Simulation summary

When O interstitial in a TiN(001)/monoclinic HfO₂(010)/TiN(001) stack containing 3.7 additional O per nm² (distance to the outermost electrode plane 2.0 Å, interface 2, sheet density 9.4×10¹³ cm⁻²) is calculated with LAK (remark: one site in one model), the ΔN_Bader of the electrode due to the defect (positive for electrons gained) is -1.02 and the Q_Bader(O) is -1.34 e. When an O vacancy in a stack of monoclinic HfO2(010) between W(110) electrodes with 5.6 more O per nm² (1.9 Å from the electrode's outer plane at interface 2, at a site bonded to 2 Hf + 1 W, 9.4×10¹³ per cm²) is calculated with LAK (remark: one site in one model), the ΔN_Bader of the electrode due to the defect (positive for electrons gained) is 0.88. We ran LAK on interstitial B in an amorphous SiO₂ stack with Ru(0001) electrodes on both sides and 1.1 extra O per nm² (distance to the outermost electrode plane 1.4 Å, interface 1, sheet density 10.5×10¹³ cm⁻²) (remark: one site in one model) and found that its ΔN_Bader of the electrode due to the defect (positive for electrons gained) is 0.52 and its Q_Bader(B) is 0.79 e. When F-for-O substitution in a monoclinic ZrO₂(010) stack with TiN(001) electrodes on both sides (site in the monoclinic-phase ZrO₂ film with 3 Zr bonds, 9.8 Å from the electrode's outermost plane at interface 1, 9.2×10¹³ cm⁻²) is calculated with r2SCAN (remark: one site in one model), the ΔN_Bader of the electrode due to the defect (positive for electrons gained) is 0.36, the Q_Bader(F) is -0.81 e and the nearest-neighbour distance of the F atom (F–Zr) is 2.19 angstrom. We ran r2SCAN on substitutional Al at the Hf site in an amorphous HfO₂ stack between TaN(001) electrodes with 4.8 extra O/nm² (2.7 Å from the outermost atomic plane of the electrode at interface 1, coordinated by 1 N and 6 O, 8.0×10¹³ cm⁻²) (remark: one site in one model) and found that its ΔN_Bader of the electrode due to the defect (positive for electrons gained) is -0.39, its nearest-neighbour distance of the Al atom (Al–O) is 1.79 angstrom and its Q_Bader(Al) is 2.58 e. When V_O defect in a stack of a-Al₂O₃ sandwiched between TaN(001) electrodes, with added O at an areal density of 4.8 nm⁻² (in the a-Al₂O₃ dielectric, 3.7 Å from the terminating plane of the electrode at interface 2, first shell of 3 Al, density per area 8.0×10¹³ cm⁻²) is calculated with r2SCAN (remark: one site in one model), the ΔN_Bader of the electrode due to the defect (positive for electrons gained) is 0.98 and the nearest Al-Al distance spanning the vacancy is 4.26 angstrom. When interstitial O in a stack of monoclinic HfO2(010) between Pt(111) electrodes (1.9 Å from the electrode's outer plane at interface 1, 9.4×10¹³ per cm²) is calculated with LAK (remark: one site in one model; run without spin), the ΔN_Bader of the electrode due to the defect (positive for electrons gained) is -0.94 and the Q_Bader(O) is -1.20 e. We ran PBEsol on La on Zr's site in a stack of orthorhombic Hf0.5Zr0.5O2 between TiN(111) electrodes (2.5 Å from the electrode's outer plane at interface 1, at a site bonded to 6 O, 6.3×10¹³ per cm²) (remark: one site in one model) and found that its ΔN_Bader of the electrode due to the defect (positive for electrons gained) is 0.08 and its Q_Bader(La) is 1.81 e. We ran LAK on N on O's site in a stack of amorphous HfO2 and amorphous SiO2 between TiN(001) electrodes with 1.7 more O per nm² (2.1 Å from the electrode's outer plane at interface 2 (with the amorphous SiO2), at a site bonded to 1 Si + 1 Ti, 8.6×10¹³ per cm²) (remark: one site in one model) and found that its ΔN_Bader of the electrode due to the defect (positive for electrons gained) is -0.22 and its Q_Bader(N) is -1.73 e. We ran r2SCAN on interstitial H in a stack of amorphous HfO2 between Ti3AlC(001) electrodes (9.2 Å from the electrode's outer plane at interface 1, in the amorphous HfO2, 7.2×10¹³ per cm²) (remark: one site in one model) and found that its ΔN_Bader of the electrode due to the defect (positive for electrons gained) is -0.11, its Q_Bader(H) is -0.59 e and its nearest-neighbour distance of the H atom (H–Hf) is 2.02 angstrom. We ran HSE06 on Si on Zr's site in a stack of orthorhombic Hf0.5Zr0.5O2 between W(001) electrodes with 6.0 more O per nm² (in orthorhombic Hf₀.₅Zr₀.₅O₂, 3.5 Å from the outermost electrode plane at interface 1, site coordinated by 7 O, areal density 7.5×10¹³ cm⁻²) (remark: one site in one model; the defect moves or rebonds away from this site) and found that its ΔN_Bader of the electrode due to the defect (positive for electrons gained) is -0.04 and its Q_Bader(Si) is 3.28 e. We ran LAK on a Mo(110)/monoclinic HfO₂(010)/Mo(110) heterostructure with 5.6 added O atoms per nm² and Y replacing one Hf atom (site in the monoclinic-phase HfO₂ film with 7 O bonds, 3.0 Å from the electrode's outermost plane at interface 1, 9.4×10¹³ cm⁻²) (remark: one site in one model; includes another atom's leaving its site) and found that its ΔN_Bader of the electrode due to the defect (positive for electrons gained) is -0.49 and its Q_Bader(Y) is 2.20 e.